formula  symmetry  system  method  remark  result
Ti2Hf3CN4  P-6m2  -  PBEsol  -  lowest zone-centre optic mode frequency (negative when imaginary) 42.17 cm-1
BaMg$_3$La$_2$  #123  -  PBEsol  -  lowest zone-centre optic mode frequency (negative when imaginary) 59.89 cm-1; ab-plane electron-phonon resistivity at room temperature 69.20 μΩ-cm; ρ$_c$ (phonon-limited, 300 K) 92.71 μΩ-cm; electron-phonon coupling parameter 0.547; electron MFP at room temperature 2.980 nm
Al$_2$AsBi  #122  -  r2SCAN  -  lowest zone-centre optic mode frequency (negative when imaginary) 61.85 cm-1; lattice thermal conductivity (κ$_{xx}$ + κ$_{yy}$ + κ$_{zz}$)/3 at room temperature 19.20 W/m·K; κ$_{ph}$(300 K) perpendicular to the c axis 19.96 W/m·K; lattice contribution to the c-axis thermal conductivity at room temperature 17.69 W/m·K; mean phonon thermal conductivity κ$_{ph}$ at room temperature, excluding phonon-isotope scattering 19.20 W/m·K
Be2Zn3Se4Te  R3m  -3% biaxial strain in the (11-20) plane  SevenNet-0+D3(BJ) (machine-learned potential)  -  lowest zone-centre optic mode frequency (negative when imaginary) 34.71 cm-1
CaAuMgSi2  I-4m2  -  PET-MAD-S 1.6 (machine-learned potential)  -  lowest zone-centre optic mode frequency (negative when imaginary) 93.06 cm-1
Ge$_6$Se$_2$Te$_3$S  #5  lattice parameters set to Sn$_6$Se$_2$Te$_3$S values  SevenNet-l3i5 (machine-learned potential)  -  lowest zone-centre optic mode frequency (negative when imaginary) -97.40 cm-1
Hg$_3$Zn$_5$S$_5$Se$_3$  #156  -  PET-MAD-S 1.6 (machine-learned potential)  -  lowest zone-centre optic mode frequency (negative when imaginary) 12.36 cm-1
Zn5S4Se  I-4  -  PET-OMAD-S (machine-learned potential)  -  lowest zone-centre optic mode frequency (negative when imaginary) 86.16 cm-1; lattice thermal conductivity (κ$_{xx}$ + κ$_{yy}$ + κ$_{zz}$)/3 at room temperature 21.64 W/m·K; κ$_{ph}$(300 K) perpendicular to the c axis 22.00 W/m·K; lattice contribution to the c-axis thermal conductivity at room temperature 20.92 W/m·K; mean phonon thermal conductivity κ$_{ph}$ at room temperature, excluding phonon-isotope scattering 23.41 W/m·K
HfSeH2  Pmn21  -1% uniaxial strain along [100]  PET-OMAD-S (machine-learned potential)  -  lowest zone-centre optic mode frequency (negative when imaginary) 101.8 cm-1
Ti$_5$Ni$_3$  #123  -  r2SCAN  -  lowest zone-centre optic mode frequency (negative when imaginary) 80.38 cm-1
Ti3CO8  P1  -  PBEsol  -  lowest zone-centre optic mode frequency (negative when imaginary) 30.07 cm-1; mean high-frequency relative permittivity 3.032; long-wavelength index of refraction (isotropic average) 1.741
NbIrPb  F-43m  -  PBEsol  -  lowest zone-centre optic mode frequency (negative when imaginary) 158.7 cm-1; double refraction (n$_e$ − n$_o$) 0.000
ScSbO$_4$  #65  lattice parameters set to ScBiO$_4$ values  r2SCAN  -  lowest zone-centre optic mode frequency (negative when imaginary) 163.8 cm-1
CsCl-type NiMn  -  ε = +4.5% along [111], all other strain components zero  HSE06  -  lowest zone-centre optic mode frequency (negative when imaginary) 210.9 cm-1
IrNiCu  #107  lattice parameters set to CoNiCu values  PBEsol  -  lowest zone-centre optic mode frequency (negative when imaginary) 166.6 cm-1
Ti3Mo  Cmmm  -  PBEsol  -  lowest zone-centre optic mode frequency (negative when imaginary) 98.19 cm-1
Mg$_3$Cu$_2$In  #123  -0.75% biaxial strain parallel to (001)  HSE06  doubtful: this method may have relaxed the cell to another structure than the given one  lowest zone-centre optic mode frequency (negative when imaginary) 66.41 cm-1
Ti3Pd5  P4/mmm  +1.5% biaxial strain in the (001) plane  PBEsol  -  lowest zone-centre optic mode frequency (negative when imaginary) 60.16 cm-1
scandium oxysulfide  #164  -  MACE-MPA-0 (machine-learned potential)  -  lowest zone-centre optic mode frequency (negative when imaginary) 163.1 cm-1
gamma-germanium nitride  #227  uniaxially strained by +1% along [001]  PET-OMAD-S (machine-learned potential)  -  lowest zone-centre optic mode frequency (negative when imaginary) 144.3 cm-1
Rb$_2$LiAlF$_6$  #164  -3% biaxial strain parallel to (11$\bar{2}$0)  PET-MAD-S 1.6 (machine-learned potential)  -  lowest zone-centre optic mode frequency (negative when imaginary) 67.24 cm-1
Ca$_2$SrCl$_6$  #189  -  MACE-MPA-0+D3(BJ) (machine-learned potential)  -  lowest zone-centre optic mode frequency (negative when imaginary) -72.49 cm-1
Sc3CuO  Pm-3m  -  vdW-DF-C09  -  lowest zone-centre optic mode frequency (negative when imaginary) 117.1 cm-1
SrMgOTe  #186  -  r2SCAN  -  lowest zone-centre optic mode frequency (negative when imaginary) 52.96 cm-1; mean high-frequency relative permittivity 4.426; long-wavelength index of refraction (isotropic average) 2.104; double refraction (n$_e$ − n$_o$) -0.133